Simulation summary

1. Be4Se3O [P-43m], at the lattice parameters of Be4S3O: AM05 low-frequency dielectric constant 8.6
2. Cd4ZnS4Se [R3m], +2.4% (0001) biaxial strain: r2SCAN low-frequency dielectric constant 9.7
3. AgPbAsO4 [P-1]: PBEsol low-frequency dielectric constant 15.6
4. MgCdSSe [P3m1]: PBEsol (remark: doubtful) low-frequency dielectric constant 8.4
5. InAsS3Se [P1]: PBEsol low-frequency dielectric constant 12.3
6. CsKBrI [R3m], +2% axial strain in the [0001] direction: PBEsol low-frequency dielectric constant 5.8
7. wurtzite MgTe [P63mc], +1.5% shear strain between [11-20] and [1-100]: r2SCAN low-frequency dielectric constant 7.3; vs expt.: unstrained MgTe (β, wurtzite, P63mc): static permittivity = 6.1
8. AgCuAl2O4 [P-6m2], -3.6% biaxial strain in the (0001) plane, other dimensions held: PBEsol low-frequency dielectric constant 10.6
9. LaCoH6 [R-3m], -0.5% biaxial strain in the (0001) plane: PBEsol low-frequency dielectric constant 27.7
10. Cs2NaRhF6 [Fm-3m], (001) biaxial strain, ε_∥ = +4.5%, ε_⊥ = 0: r2SCAN low-frequency dielectric constant 10.3
11. CdCN2 [R-3m], +2.4% shear strain between [11-20] and [1-100]: LDA low-frequency dielectric constant 11.5
12. K2AgF3 [Immm]: r2SCAN low-frequency dielectric constant 8.3
13. SrTa2S5O [Cm], -1% axial strain in the [001] direction: PBEsol (remark: doubtful) low-frequency dielectric constant 29.8
14. vacancy-ordered double perovskite Cs2SnBr6 [Fm-3m]: r2SCAN low-frequency dielectric constant 5.9
15. Na6B2AsP3 [R3]: r2SCAN low-frequency dielectric constant 10.5
16. Ba3Mg3SbAs2H3 [R3]: PBEsol low-frequency dielectric constant 15.6
17. Sr2GeO4 [I4/mmm], -1% (001) biaxial strain: PBEsol low-frequency dielectric constant 15.5
18. K2GeCl6 [I4/m]: PBEsol low-frequency dielectric constant 7.7
19. BaSrAg2S2Se [Cm], pressure: 3 GPa: PBEsol (remark: doubtful) low-frequency dielectric constant 13.0
20. KAuC2 [P4/mmm]: r2SCAN low-frequency dielectric constant 7.5
21. vacancy-ordered double perovskite Rb2SnCl6 [Fm-3m], -2% uniaxial strain along [001]: r2SCAN+D3(BJ) low-frequency dielectric constant 5.9
22. zinc blende ZnS [F-43m], +2% [001] uniaxial strain, lateral dimensions fixed: PBEsol+U+D3(BJ)-ATM low-frequency dielectric constant 8.7; vs expt.: unstrained ZnS (sphalerite, F-43m): static permittivity = 8.37 (298 K, at 10 kHz)
23. KRb3Br4F4 [Amm2]: PBEsol low-frequency dielectric constant 9.0
24. RbO2Cl [Cmcm], +1% (001) biaxial strain: r2SCAN low-frequency dielectric constant 5.6
25. ZnCd2S2Se [Imm2]: r2SCAN low-frequency dielectric constant 9.4
26. PbZnHg2S4 [I-42m]: r2SCAN low-frequency dielectric constant 17.4
27. CaPbO3 [R-3], on the lattice of CaSnO3: r2SCAN low-frequency dielectric constant 10.6
28. K2PdH2 [I4/mmm]: PBEsol (remark: doubtful) low-frequency dielectric constant 10.2
29. CuInGeS4 [I-4], +3% biaxial strain in the (100) plane: r2SCAN low-frequency dielectric constant 9.7
30. LaCN2I [P2_1/m]: r2SCAN low-frequency dielectric constant 15.6
31. SrPdF6 [R-3m]: r2SCAN low-frequency dielectric constant 9.4
32. BNbO4 [F-43m], +1% (001) biaxial strain: PBEsol low-frequency dielectric constant 5.6